DFT results

pristine Cu(111), tricarbonyl(trimethylenemethane)ruthenium adsorbed on a full inhibitor layer of 2,2,6,6-tetramethyl-3,5-heptanedione (enol) (bound by Hthd → C11H19O2* + ½ H2; 1.3 per nm²), less one molecule per cell,, surface cell area 1.48 nm² by optB88-vdW//r2SCAN+rVV10 (remark: not checked against measurements; the inhibitors move aside, over an unknown barrier) → molecular adsorption energy, E(surface + molecule) − E(surface) − E(molecule) -0.74 eV
a-HfO2 slab with 6.7 surface OH per nm², tetrakis(ethylmethylamido)hafnium adsorbed on a full inhibitor layer of butanethiol (bound by BuSH + OH* → C4H9S* + H2O; 3.3 per nm²), surface cell area 1.19 nm² by rev-vdW-DF2//r2SCAN+rVV10 (remark: not checked against measurements; one patch of a glass that a learned potential made) → molecular adsorption energy, E(surface + molecule) − E(surface) − E(molecule) -0.77 eV
model SiOCH: methylated a-SiO2, 2.8 Si-CH3 nm⁻², 1.4 OH nm⁻², tricarbonyl(trimethylenemethane)ruthenium adsorbed on a full inhibitor layer of acetic acid (bound by AcOH + OH* → C2H3O2* + H2O; 0.7 per nm²), surface cell area 1.45 nm² by optB88-vdW//r2SCAN+rVV10 (remark: not checked against measurements; one patch of a glass that a learned potential made; the slab may have a lower form) → molecular adsorption energy, E(surface + molecule) − E(surface) − E(molecule) -0.68 eV
amorphous Si3N4 surface with 4.3 NH2 nm⁻² and 4.3 NH nm⁻², MoOF4 adsorbed, surface cell area 1.16 nm² by r2SCAN+rVV10 (remark: not checked against measurements; an electron probably moves on adsorption; one patch of a glass that a learned potential made; the slab has a lower form) → molecular adsorption energy, E(surface + molecule) − E(surface) − E(molecule) -1.54 eV
NH/TiN(111) (1 ML, adsorbed at the next-layer N sites), MoCl5 adsorbed, surface cell area 0.93 nm² by r2SCAN+rVV10 (remark: not checked against measurements; crowded by its periodic images; the adsorbed molecule is an ion) → molecular adsorption energy, E(surface + molecule) − E(surface) − E(molecule) -2.46 eV
amorphous Al2O3 with 7.2 OH per nm², MoCl5 adsorbed on a full inhibitor layer of hexafluoroacetylacetone (enol) (bound by Hhfac + OH* → C5HO2F6* + H2O; 2.7 per nm²), less one molecule per cell,, 1.11 nm² cell by optB88-vdW//r2SCAN+rVV10 (remark: not checked against measurements; one patch of a glass that a learned potential made; the slab has a lower form) → molecular adsorption energy, E(surface + molecule) − E(surface) − E(molecule) -0.96 eV
bare Ru(0001), trichloro(propyl)silane adsorbed, 1.01 nm² cell by r2SCAN+rVV10 → molecular adsorption energy, E(surface + molecule) − E(surface) − E(molecule) -1.11 eV
bare W(110), (cyclopentadienyl)tris(dimethylamido)hafnium adsorbed on a full inhibitor layer of pyrrole (bound by pyrrole → C4H4N* + ½ H2; 4.7 per nm²), less one molecule per cell,, 1.48 nm² cell by optB88-vdW//r2SCAN+rVV10 (remark: not checked against measurements) → molecular adsorption energy, E(surface + molecule) − E(surface) − E(molecule) -1.32 eV
a-TiO2 slab with 4.1 surface OH per nm², tetrakis(dimethylamido)hafnium adsorbed on a full inhibitor layer of acetic acid (bound by AcOH + OH* → C2H3O2* + H2O; 4.1 per nm²), less one molecule per cell,, surface cell area 1.46 nm² by HSE06-D3(BJ)//r2SCAN+rVV10 (remark: not checked against measurements; one patch of a glass that a learned potential made) → molecular adsorption energy, E(surface + molecule) − E(surface) − E(molecule) -1.13 eV
O-precovered Mo(110) (θ = 0.5 ML, threefold hollows, 2×1 structure), H2 adsorbed, surface cell area 1.12 nm² by optB88-vdW//r2SCAN+rVV10 (remark: not checked against measurements) → molecular adsorption energy, E(surface + molecule) − E(surface) − E(molecule) 0.02 eV
NH2/NH3-terminated AlN(0001), with NH2 on 3/4 and NH3 on 1/4 of the topmost Al atoms, dichlorobis(cyclopentadienyl)hafnium adsorbed, surface cell area 1.00 nm² by HSE06-D3(BJ)//r2SCAN+rVV10 (remark: not checked against measurements; the polar slab has an unscreened field) → molecular adsorption energy, E(surface + molecule) − E(surface) − E(molecule) -0.82 eV
bare C54-TiSi2(001), tricarbonyl(trimethylenemethane)ruthenium adsorbed on a full inhibitor layer of aniline (bound by aniline → C6H6N* + H*; 4.5 per nm²), 1.57 nm² cell by rev-vdW-DF2//r2SCAN+rVV10 (remark: not checked against measurements; the slab has a lower form) → molecular adsorption energy, E(surface + molecule) − E(surface) − E(molecule) -0.34 eV